DFT results

1. SrAgScSe₃ (space group P2₁/m): r²SCAN energy above the convex hull 18 meV atom⁻¹, atomisation energy per atom 4.35 eV per atom, density ρ 5.40 g/cm3
2. Si(SO4)2 (space group C2/m): r2SCAN+rVV10 energy above the convex hull 96 meV atom⁻¹, atomisation energy per atom 4.69 eV per atom, density ρ 2.82 g/cm3
3. K₅AgBr₆ (space group C2/m): r2SCAN+rVV10 energy above the convex hull 27 meV atom⁻¹, atomisation energy per atom 3.08 eV per atom, density ρ 3.32 g/cm3
4. C₃₂H₃₂Br₂N₄Pd (space group P1̄): r2SCAN+rVV10 energy above the convex hull 159 meV atom⁻¹, atomisation energy per atom 4.97 eV per atom, density ρ 1.67 g/cm3